Calculated properties

crystal & space group & system & functional & remark & result & measured \\
\hline
CrBN2 & P-6m2 & - & rVV10 & - & DOS(EF) 0.481 states/eV per atom; average Fermi velocity 1.568 10⁵ m/s; spin polarization near the Fermi level -84.92 % & - \\
AuHgPb8 & C222 & +3% biaxial strain in the (010) plane, other dimensions held & PBE & doubtful & DOS(EF) 0.509 states/eV per atom; ΔE vs. the undeformed cell 12.05 meV atom⁻¹ & - \\
Mg₆LaPt & Amm2, #38 & at 1.5 GPa & r2SCAN & doubtful & DOS(EF) 0.602 states/eV per atom & - \\
Fe₄Se₃Te & Pmm2, #25 & - & PBEsol & - & DOS(EF) 0.999 states/eV per atom; maximum atom-resolved spin moment 1.867 Bohr magnetons & - \\
Mg4CuO5 & I4/m & - & PBE & - & DOS(EF) 0.477 states/eV per atom; maximum atom-resolved spin moment 0.598 Bohr magnetons & - \\
C15 TaV₂ & - & - & revTPSS & - & DOS(EF) 1.893 states/eV per atom & - \\
WNbS₂Te₂ & P3m1, #156 & -2% uniaxial strain along [11-20] & rev-vdW-DF2 & - & DOS(EF) 0.868 states/eV per atom; ΔE vs. the undeformed cell 3.982 meV atom⁻¹; applied uniaxial stress (σ > 0 for tension) -2.802 GPa & - \\
MnS & P63/mmc & - & PBEsol & not the ground state & DOS(EF) 0.684 states/eV per atom; average Fermi velocity 3.413 10⁵ m/s; spin polarization near the Fermi level 21.42 %; maximum atom-resolved spin moment 3.860 Bohr magnetons & MnS (α, Fm-3m): ordered moment = 5 μB (for Mn, 4.2 K) \\
BaSnO₂S & P4/mmm, #123 & at 5 GPa & PBEsol & - & DOS(EF) 0.089 states/eV per atom & - \\
Al₄C₂Ge & R3m, #160 & at 3 GPa & LDA & doubtful: the k-mesh, or the interpolation on it, may be too coarse & DOS(EF) 0.252 states/eV per atom & - \\
TlInNP & R3m, #160 & - & PBEsol & - & DOS(EF) 0.194 states/eV per atom & - \\
Ga₂Se₃ & R-3c, #167 & at 0.5 GPa & PBE & - & DOS(EF) 0.025 states/eV per atom & - \\
PbSiGe2 & P3m1 & +2.4% shear strain between [11-20] and [1-100] & PBEsol & - & DOS(EF) 0.143 states/eV per atom; ΔE vs. the undeformed cell 1.330 meV atom⁻¹; shear stress 0.705 GPa & - \\
CoPt₃Sn₄ & R3m, #160 & - & RPBE & - & DOS(EF) 0.503 states/eV per atom & - \\
Cu₅NiSn₂ & Amm2, #38 & - & RPBE & - & DOS(EF) 0.383 states/eV per atom & - \\
RuBN₂ & P-6m2, #187 & - & rVV10 & - & DOS(EF) 0.265 states/eV per atom; average Fermi velocity 5.638 10⁵ m/s & - \\
VN & Fm-3m, #225 & - & r2SCAN & - & DOS(EF) 0.867 states/eV per atom; average Fermi velocity 4.458 10⁵ m/s & - \\
TiNbGe₂ & Amm2, #38 & +0.75% biaxial strain in the (100) plane & PBEsol & - & DOS(EF) 0.503 states/eV per atom; average Fermi velocity 5.215 10⁵ m/s; ΔE vs. the undeformed cell 1.268 meV atom⁻¹; mean in-plane stress σ∥ (positive = tensile) 1.587 GPa & - \\
Hf₃NbC₄ & Pm-3m, #221 & - & r2SCAN & - & DOS(EF) 0.189 states/eV per atom; G_Hill 207.1 GPa; Hill-averaged Young's modulus 492.1 GPa; elastic modulus C11 558.9 GPa; elastic modulus C12 114.9 GPa; elastic modulus C44 197.7 GPa & - \\
Au₂Ga₂SSe₃ & P3m1, #156 & - & LDA & doubtful & DOS(EF) 0.179 states/eV per atom & - \\
HfZrSe₄ & R-3m, #166 & - & PBEsol & - & DOS(EF) 0.331 states/eV per atom & - \\
SbAuS₃ & R3c, #161 & at 0.5 GPa & PBE & - & DOS(EF) 0.449 states/eV per atom & - \\
RbAu₅ & P6/mmm, #191 & on the lattice of KAu5 & PBEsol & - & DOS(EF) 0.231 states/eV per atom & - \\
AlRe₃ & Fm-3m, #225 & - & LDA & doubtful & DOS(EF) 0.950 states/eV per atom; average Fermi velocity 3.341 10⁵ m/s & - \\